Simulation summary

monoclinic hafnium dioxide in P21/c, molybdenum dopant on a hafnium site (MoHf), charge +1, spin 1/2, about C1 symmetry, nucleus: Hf with 7 O at 2.04 to 2.23 Å, 3.41 Å from the atom with the most spin by DD-PBE0 on HSE06 geometries => net spin on the atom (in its Voronoi cell) 0.005 electrons
4H-carborundum, oxygen–oxygen defect pair (O(i)–O(i)), 4H polytype, charge -1, spin 1/2, about C1 symmetry, nucleus: Si with 1 O at 1.81 Å and 4 C at 1.90 to 2.00 Å, 2.0 Å from the atom with the most spin by HSE06 (remark: this charge is never the stable one) => net spin on the atom (in its Voronoi cell) 0.013 electrons, net s spin on the atom (in its PAW sphere) -0.001 electrons, net p spin on the atom (in its PAW sphere) 0.003 electrons, net d spin on the atom (in its PAW sphere) 0.007 electrons
Si (elemental silicon), substitutional copper (CuSi), charge 0, spin 1/2, about Cs symmetry, nucleus: Si with 1 Cu at 2.28 Å and 3 Si at 2.32 to 2.37 Å, 3.8 Å from the atom with the most spin by PBEsol on HSE06 geometries (remark: not the lowest state that a search found; not HSE06's ground state; a mean over unlike nuclei or directions; may be spin-contaminated; sensitive to the k-mesh) => net spin on the atom (in its Voronoi cell) 0.030 electrons
β-trisilicon tetranitride, phosphorus dopant on a silicon site (PSi), charge 0, spin 1/2, about C1 symmetry, nucleus: P with 4 N at 1.67 to 1.81 Å, part of the defect and with the most spin by DD-PBE0 on HSE06 geometries (remark: this charge is never the stable one) => net spin on the atom (in its Voronoi cell) 0.381 electrons